Calculated properties

Sr6RhGa2 [P-62m]
functional: r2SCAN
average Bader charge of Sr: 1.15 e
average Bader charge of Rh: -2.51 e
average Bader charge of Ga: -2.19 e

AcCrOsO6 [P312]
functional: r2SCAN+U
electric field gradient (EFG) V_zz at oxygen nuclei: 4.61 ×10²¹ V/m²
oxygen electric field gradient (EFG) asymmetry parameter: 0.56
unsigned quadrupole coupling constant (QCC) of O: 2.85 MHz
maximum oxygen nuclear quadrupole resonance (NQR) frequency: 0.811 MHz

SrMg2Cu2 [C2/m]
functional: r2SCAN
ħω_p (intraband, unscreened): 5.29 eV
lowest unscreened intraband plasma energy over electric-field directions: 4.27 eV
position of the lowest plasmon resonance: 9.29 eV
plasmonic figure of merit −ε′/ε″ at 633 nm: 1.8
percentage of solar radiation absorbed by an opaque slab: 24 %
visible transmittance T_vis at a film thickness of 10 nm: 46 %

Ce2PdSi3 [P6/mmm]
functional: r2SCAN
cell volume per atom: 21 Å3/atom

ScGaO3 [Pnma]
functional: r2SCAN
first-neighbor distance r(Ga–O): 1.94 Å
first-neighbor distance r(Sc–O): 2.06 Å

La3GaSe6 [Cmc21]
functional: HSE06
calculated E_g (direct): 2.52 eV
calculated energy gap including spin-orbit interaction: 2.49 eV

Cu4Au3Ga4 [P1]
functional: r2SCAN
calculated energy gap including spin-orbit interaction: 0.00 eV

Na3Tl2TaSe6 [C2/m]
functional: r2SCAN+rVV10
electric field gradient (EFG) V_zz at thallium nuclei: 1.71 ×10²¹ V/m²
thallium electric field gradient (EFG) asymmetry parameter: 0.26
electric field gradient (EFG) V_zz at tantalum nuclei: -4.01 ×10²¹ V/m²
tantalum electric field gradient (EFG) asymmetry parameter: 0.21
unsigned quadrupole coupling constant (QCC) of Ta: 308 MHz
maximum tantalum nuclear quadrupole resonance (NQR) frequency: 65.6 MHz

Sr2Zn6Ge3 [P-62m]
functional: r2SCAN
real permittivity ε′ at 633 nm: 16
imaginary part of the dielectric function at 633 nm: 19

Zr6Ga2B [P-62m]
functional: r2SCAN
enthalpy of formation: -0.5 eV atom⁻¹

NaBaAs2 [Pnma]
functional: r2SCAN+rVV10
ε_2^inter(0.5 eV): 2.5
ε_2^inter(0.75 eV): 1.9
ε_2^inter(1 eV): 1.9
ε_2^inter(1.25 eV): 3.5
ε_2^inter(1.5 eV): 3.4
ε_2^inter(2 eV): 2.4

Mg2In5 [I4/mmm]
functional: r2SCAN
cell volume per atom: 25 Å3/atom

NbZn5 [Cmmm]
functional: r2SCAN
cell volume per atom: 15 Å3/atom

Ca5RhAu4 [P4/mmm]
functional: r2SCAN
bulk resistivity times mean free path along the axis where the product is largest: 13.3 ×10⁻¹⁶ Ω m²

perovskite barium hafnium sulfide
functional: r2SCAN
bulk modulus K: 80 GPa

Ag2CuPdF6 [P21/c]
functional: r2SCAN
out-of-plane hole effective mass (⊥ ab): 2.0 m0
a-axis hole mass m_h,a: 7.2 m0
m_h* along b: 8.0 m0

Ho3Pt [Pnma]
functional: r2SCAN
density of states at the Fermi level: 0.90 per eV per atom

YMg2Pd4Sn [R-3m]
functional: r2SCAN
cell volume per atom: 18 Å3/atom

Hf3ZrCo4 [R-3m]
functional: r2SCAN
bare plasma frequency ω_pl: 4.24 eV
rms electron group velocity at E_F: 5.18 ×10⁵ m/s
ρλ: 15.0 ×10⁻¹⁶ Ω m²
smallest principal plasma frequency: 4.24 eV
largest principal plasma frequency: 4.26 eV
electrical resistivity times electron mean free path (ρ·λ) for transport along the best axis: 14.9 ×10⁻¹⁶ Ω m²

TlFePaO5 [P-1]
functional: r2SCAN+U
mean-field transition temperature T_MF: 372 K
T_CW: 155 K
bandwidth of the spin-wave dispersion: 84 meV
maximum magnon propagation speed: 20 km s⁻¹
slowest magnon speed: 1.2 km s⁻¹

NiPdZnGa [P4mm]
functional: r2SCAN
unsigned quadrupole coupling constant (QCC) of Pd: 14.9 MHz
maximum palladium nuclear quadrupole resonance (NQR) frequency: 4.47 MHz
electric field gradient (EFG) V_zz at zinc nuclei: 0.11 ×10²¹ V/m²
zinc electric field gradient (EFG) asymmetry parameter: 0.00
unsigned quadrupole coupling constant (QCC) of Zn: 0.322 MHz
maximum zinc nuclear quadrupole resonance (NQR) frequency: 0.097 MHz

C20H16CoN6O10 [P-1]
functional: r2SCAN+rVV10 shifted to the HSE06 gap
photon energy at which the direct absorption coefficient reaches 1 μm⁻¹: 4.09 eV
calculated blueshift of the absorption onset from the bandgap: 0.20 eV
photon energy at which the direct absorption coefficient reaches 10 μm⁻¹: 5.32 eV
α at 589 nm (direct transitions only): 0.00 per μm
ideal solar cell efficiency for a 0.5 μm thick absorber with direct absorption only: 0.0 %

MgFe22B6 [Fm-3m]
functional: r2SCAN
density of states at the Fermi level: 0.61 per eV per atom

Tb2NiAs2 [P63/mmc]
functional: r2SCAN
cell volume per atom: 21 Å3/atom

Pt5CuAg2 [I4/mmm]
functional: r2SCAN
bulk modulus K: 199 GPa

Li4CuO3 [Cc]
functional: r2SCAN shifted to the HSE06 gap
589 nm refractive index for polarization 7° off the c-axis: 1.74
refractive index along the b axis at 589 nm: 1.90
n (λ = 589 nm, E nearly ⊥ bc): 1.98

Y2MgZrO [P4/mmm]
functional: r2SCAN
λ at the reflectance dip: 610 nm
R at the reflectance dip: 48 %

Rb2Hg2Te2S [C2/m]
functional: r2SCAN+rVV10
first-neighbor distance r(Hg–S): 2.51 Å
first-neighbor distance r(Hg–Te): 2.82 Å
first-neighbor distance r(Rb–S): 3.23 Å

VWB3 [Cmcm]
functional: r2SCAN
remark: metallic, and in good metals electrons carry most of the heat
bulk/shear modulus ratio: 1.41
P-wave velocity V_P: 7.91 km s⁻¹
transverse sound velocity: 4.78 km s⁻¹
average sound velocity: 5.28 km s⁻¹
T_Debye: 760 K
amorphous limit of the lattice thermal conductivity: 2.3 W/m-K

Rh2AuIn [Fm-3m]
functional: r2SCAN
bare plasma frequency ω_pl: 5.02 eV
rms electron group velocity at E_F: 3.80 ×10⁵ m/s
ρλ: 9.28 ×10⁻¹⁶ Ω m²
spin polarisation of the current: 2 %

Ca4TcN5 [I4]
functional: r2SCAN
in-plane (ab) electron effective mass: 2.1 m0
c-axis electron effective mass: 6.6 m0

CaCo2Zn [R3m]
functional: r2SCAN
first-neighbor distance r(Co–Co): 2.32 Å
first-neighbor distance r(Co–Zn): 2.44 Å
first-neighbor distance r(Ca–Co): 2.97 Å